Simulation summary

gold(100) [Fm-3m] on top of rubidium fluoride (100) [Fm-3m], fit 2 by r2SCAN+rVV10 => shortest interfacial contact distance 3.07 Å, dipole potential step across the interface 1.55 eV
Nb3Pt(100) [Pm-3n] on top of magnesium germanium phosphide (001) [I-42d] by r2SCAN+rVV10 => shortest interfacial contact distance 2.34 Å, dipole potential step across the interface -0.219 eV
gold(111) [Fm-3m] on top of lithium phosphide (10-10) [P63/mmc] by r2SCAN+rVV10 => shortest interfacial contact distance 2.40 Å, dipole potential step across the interface 2.71 eV
Ga2 Ni1 Zr6 in P-62m by DFT-r2SCAN => mean atomic volume 20 Å³/atom
InSb0.0625As0.9375/AlSb0.875As0.125 heterostructure on a (001) AlSb0.875As0.125 substrate by HSE06 with spin–orbit coupling => barrier height for electrons going from InSb0.0625As0.9375 to AlSb0.875As0.125 1.37 eV, barrier height for holes going from InSb0.0625As0.9375 to AlSb0.875As0.125 -0.0615 eV, theoretical band gap of InSb0.0625As0.9375 0.209 eV, theoretical band gap of AlSb0.875As0.125 1.52 eV
antimony(0001) [R-3m] on top of RbLaS2(0001) [R-3m] by r2SCAN+rVV10 => shortest interfacial contact distance 3.88 Å, dipole potential step across the interface 1.75 eV
RbLaO2(0001) [R-3m] with a strontium chloride (111) [Fm-3m] overlayer by r2SCAN+rVV10 with HSE06 band edges => barrier height for holes going from SrCl2 to RbLaO2 -5.51 eV, barrier height for electrons going from RbLaO2 to SrCl2 -3.61 eV
P42/mnm GeO2(100) on P63/mmc SrCuAs(10-10) by r2SCAN+rVV10 => work of separation per unit area 0.571 J/m^2, shortest interfacial contact distance 1.98 Å, dipole potential step across the interface 1.48 eV
P-3m1 SrZn2As2(0001) on P-3m1 Ge2As2Te5(0001) by r2SCAN+rVV10 => work of separation per unit area 0.555 J/m^2, shortest interfacial contact distance 2.79 Å, dipole potential step across the interface 0.251 eV
zirconium silicon selenide/monolayer molybdenum diselenide contact by r2SCAN+rVV10 with HSE06 band edges (remark: this method failed a lab check: a barrier's change between two contacts, against spectra) => electron barrier height 1.20 eV, hole barrier height 0.605 eV
indium monoselenide (0001) [P63/mmc] with a platinum(II) sulfide (100) [P42/mmc] overlayer, fit 2 by r2SCAN+rVV10 with HSE06 band edges => barrier height for holes going from PtS to InSe 1.09 eV, barrier height for electrons going from InSe to PtS 1.54 eV
sodium hydride (100) [Fm-3m] on top of CZTS(001) [I-4] by r2SCAN+rVV10 => work of separation per unit area 0.799 J/m^2, shortest interfacial contact distance 1.61 Å
R-3m Ti8C5(01-12) on P42/mnm GeO2(100) by r2SCAN+rVV10 => shortest interfacial contact distance 1.98 Å, dipole potential step across the interface -2.13 eV
KNdTe2(10-14) [R-3m] on top of InGaSb2(100) [P-4m2] [zincblende (110)] by r2SCAN+rVV10 => work of separation per unit area 0.476 J/m^2, shortest interfacial contact distance 2.98 Å, dipole potential step across the interface -0.662 eV
Te3SeO8(001) [P-1] on top of yttrium orthosilicate (20-1) [C2/c] by r2SCAN+rVV10 => work of separation per unit area 0.794 J/m^2, shortest interfacial contact distance 2.16 Å, dipole potential step across the interface -0.160 eV
aluminum(110) [Fm-3m] on top of strontium metatantalate (100) [Pnma] by r2SCAN+rVV10 (remark: this method failed a lab check: work of separation) => work of separation per unit area 1.34 J/m^2
Fm-3m ZrO2(111) on P42/mnm ZnF2(100) by r2SCAN+rVV10 => work of separation per unit area 1.57 J/m^2, shortest interfacial contact distance 1.91 Å, dipole potential step across the interface -0.840 eV
indium fluoride (01-12) [R-3c] with a beryllium telluride (110) [F-43m] overlayer by r2SCAN+rVV10 with HSE06 band edges => barrier height for holes going from BeTe to InF3 5.69 eV, barrier height for electrons going from InF3 to BeTe 1.63 eV
tungsten(111)/monolayer palladium disulfide contact by r2SCAN+rVV10 with HSE06 band edges (remark: the sheet didn't stay whole; this method failed a lab check: a barrier's change between two contacts, against spectra) => electron barrier height 1.19 eV, hole barrier height 1.05 eV
Ba2 O6 Pa1 Y1 in Fm-3m by DFT-r2SCAN => mean atomic volume 17 Å³/atom
zinc germanium phosphide (110) [I-42d] on top of silver aluminum sulfide (110) [I-42d] by r2SCAN+rVV10 => work of separation per unit area 0.862 J/m^2, shortest interfacial contact distance 2.16 Å, dipole potential step across the interface -0.187 eV
WRh in Pmma, partner: MgO(001), face: (1 0 0) by DFT-r2SCAN => r2SCAN-calculated adhesion work W_adh at the interface with MgO(001) 0.55 J/m^2, r2SCAN adhesion-to-cohesion ratio on the (001) surface of MgO 0.11, interface energy with MgO(001) (r2SCAN) 3.16 J/m^2
ErAuSn(100) [F-43m] with a neodymium oxybromide (001) [P4/nmm] overlayer by r2SCAN+rVV10 with HSE06 band edges (remark: 4f levels left out) => barrier height for holes going from NdOBr to ErAuSn -4.39 eV, barrier height for electrons going from ErAuSn to NdOBr 1.08 eV
F-43m ScNiSb(110) on I4/mmm Pr2O2Te(103) by r2SCAN+rVV10 with HSE06 band edges (remark: 4f levels left out) => barrier height for holes going from ScNiSb to Pr2O2Te 1.35 eV, barrier height for electrons going from Pr2O2Te to ScNiSb -0.537 eV